First-principles data

Pd (No. 225), I hopping between interstitial positions, under 1 bar of I2, as if the solution stayed dilute and no compound formed by RPBE + harmonic transition-state theory on rescaled r2SCAN geometries and vibrations (remark: not checked against measurements; run without spin, though r2SCAN would give the crystal moments; the small cell strains the interstitial, raising its energy; the small cell strains the saddle, raising its energy; one saddle of the network is mostly a move of host atoms, with an assumed prefactor) -> log10 of the permeability in atoms/(m s) (100 °C) -44.7, log10 of the permeability in atoms/(m s) (400 °C) -16.5, log10 of the permeability in atoms/(m s) (800 °C) -3.4
CW (No. 187), P hopping between interstitial positions, at rest P takes a site of C and pushes that atom out, in the fastest direction, within the (001) plane, under 1 bar each of PH3 and H2, as if the solution stayed dilute and no compound formed by RPBE + harmonic transition-state theory on rescaled r2SCAN geometries and vibrations (remark: not checked against measurements; the small cell strains the interstitial, raising its energy; the small cell strains the saddle, raising its energy; the barrier within one plane is at rougher settings; one saddle of the network is mostly a move of host atoms, with an assumed prefactor; one hop wasn't confirmed by a DFT saddle, so a barrier may be higher) -> log10 of the permeability in atoms/(m s) (100 °C) -85.4, log10 of the permeability in atoms/(m s) (400 °C) -37.3, log10 of the permeability in atoms/(m s) (800 °C) -14.8
V (No. 229), F hopping between interstitial positions, under 1 bar of F2, as if the solution stayed dilute and no compound formed by PBEsol + harmonic transition-state theory on rescaled r2SCAN geometries and vibrations (remark: not checked against measurements; run without spin, though r2SCAN would give the crystal moments; beyond the dilute limit, so only a formal value) -> log10 of the permeability in atoms/(m s) (100 °C) 36.0, log10 of the permeability in atoms/(m s) (400 °C) 27.9, log10 of the permeability in atoms/(m s) (800 °C) 24.2
NTi2 (No. 136), P hopping between interstitial positions, at rest P takes a site of N and pushes that atom out, in the fastest direction, along [001], under 1 bar of P2, as if the solution stayed dilute and no compound formed by r2SCAN + harmonic transition-state theory (remark: not checked against measurements; the lowest interstitial has a host atom off its site, which may take a high barrier to reach; in the undisturbed crystal it would dissolve less, bind to vacancies more strongly and perhaps move faster; one saddle of the network is mostly a move of host atoms, with an assumed prefactor; a lower path may have been missed; reaching this path from the most stable site may cost more; beyond the dilute limit, so only a formal value) -> log10 of the permeability in atoms/(m s) (100 °C) 11.4
NbSi2 (No. 180), P hopping between interstitial positions, on the way P takes a site of Si and pushes that atom out, in the fastest direction, along [001], under 1 bar each of PH3 and H2, as if the solution stayed dilute and no compound formed by r2SCAN+rVV10 + harmonic transition-state theory on rescaled r2SCAN geometries and vibrations (remark: not checked against measurements; one saddle of the network is mostly a move of host atoms, with an assumed prefactor) -> log10 of the permeability in atoms/(m s) (100 °C) -25.8, log10 of the permeability in atoms/(m s) (400 °C) -4.3, log10 of the permeability in atoms/(m s) (800 °C) 5.8
AlRu (No. 221), Br hopping between interstitial positions, under 1 bar each of HBr and H2, as if the solution stayed dilute and no compound formed by r2SCAN + harmonic transition-state theory (remark: not checked against measurements; the small cell strains the interstitial, raising its energy; the small cell strains the saddle, raising its energy) -> log10 of the permeability in atoms/(m s) (100 °C) -95.2, log10 of the permeability in atoms/(m s) (400 °C) -45.2, log10 of the permeability in atoms/(m s) (800 °C) -21.9
Ta (P42/mnm), H migration by the interstitial mechanism, no tunneling, in the fastest direction, nearly isotropic, under 1 bar of H2, as if the solution stayed dilute and no compound formed by RPBE + harmonic transition-state theory on rescaled r2SCAN geometries and vibrations (remark: the same calculation in r2SCAN missed its lab check on activation energies) -> log10 of the permeability in atoms/(m s) (800 °C) 18.4
MoN (No. 62), F hopping between interstitial positions, in the fastest direction, along [010], under 1 bar each of HF and H2, as if the solution stayed dilute and no compound formed by r2SCAN+rVV10 + harmonic transition-state theory on rescaled r2SCAN geometries and vibrations (remark: not checked against measurements; the defect's cell may have distorted, which slightly raises its energy; the small cell strains the saddle, raising its energy) -> log10 of the permeability in atoms/(m s) (100 °C) -63.0, log10 of the permeability in atoms/(m s) (400 °C) -27.4, log10 of the permeability in atoms/(m s) (800 °C) -10.8
MoSi2 (No. 139), F hopping between interstitial positions, in the fastest direction, within the (001) plane, under 1 bar each of HF and H2, as if the solution stayed dilute and no compound formed by r2SCAN+rVV10 + harmonic transition-state theory on rescaled r2SCAN geometries and vibrations (remark: not checked against measurements) -> log10 of the permeability in atoms/(m s) (100 °C) -58.1, log10 of the permeability in atoms/(m s) (400 °C) -24.2, log10 of the permeability in atoms/(m s) (800 °C) -8.4
Al (Fm-3m), I migration by the interstitial mechanism, at rest I takes a site of Al and pushes that atom out, under 1 bar of I2, as if the solution stayed dilute and no compound formed by PBEsol + harmonic transition-state theory on rescaled r2SCAN geometries and vibrations (remark: not checked against measurements; the small cell strains the interstitial, raising its energy; the small cell strains the saddle, raising its energy; one saddle of the network is mostly a move of host atoms, with an assumed prefactor; a lower path may have been missed; reaching this path from the most stable site may cost more) -> log10 of the permeability in atoms/(m s) (100 °C) -65.3, log10 of the permeability in atoms/(m s) (400 °C) -28.5, log10 of the permeability in atoms/(m s) (800 °C) -11.4
Ag (No. 225), Cl hopping between interstitial positions, under 1 bar each of HCl and H2, as if the solution stayed dilute and no compound formed by PBEsol + harmonic transition-state theory on rescaled r2SCAN geometries and vibrations (remark: not checked against measurements) -> log10 of the permeability in atoms/(m s) (100 °C) -31.1, log10 of the permeability in atoms/(m s) (400 °C) -9.4, log10 of the permeability in atoms/(m s) (800 °C) 0.7
Al3Ni2 (No. 164), F hopping between interstitial positions, in the fastest direction, within the (001) plane, under 1 bar of F2, as if the solution stayed dilute and no compound formed by r2SCAN+rVV10 + harmonic transition-state theory on rescaled r2SCAN geometries and vibrations (remark: not checked against measurements; the barrier within one plane is at rougher settings; one saddle of the network is mostly a move of host atoms, with an assumed prefactor; one hop wasn't confirmed by a DFT saddle, so a barrier may be higher; reaching this path from the most stable site may cost more; beyond the dilute limit, so only a formal value) -> log10 of the permeability in atoms/(m s) (100 °C) 38.4, log10 of the permeability in atoms/(m s) (400 °C) 29.4, log10 of the permeability in atoms/(m s) (800 °C) 25.2
Si3Ti5 (No. 193), N hopping between interstitial positions, in the fastest direction, along [001], under 1 bar each of NH3 and H2, as if the solution stayed dilute and no compound formed by PBEsol + harmonic transition-state theory on rescaled r2SCAN geometries and vibrations (remark: not checked against measurements; beyond the dilute limit, so only a formal value) -> log10 of the permeability in atoms/(m s) (100 °C) 21.8, log10 of the permeability in atoms/(m s) (400 °C) 22.3, log10 of the permeability in atoms/(m s) (800 °C) 22.8